Calculated properties

Formula & Case & Theory & Remark & Thermodynamic transition level ε(+1/-1) relative to the valence band maximum of amorphous La$_2$O$_3$ [eV] \\
\hline
extra H atom at an interstitial site near the amorphous La$_2$O$_3$/amorphous SiO$_2$ interface & 4.2 Å inside a-SiO$_2$ from interface 1, coordinated by 1 O (q = +1) or 1 Si (q = -1) & HISS & one site in one model; not converged with the cell's size; its depth differs with its charge; the same calculation in HSE06 missed its lab check & 3.69 \\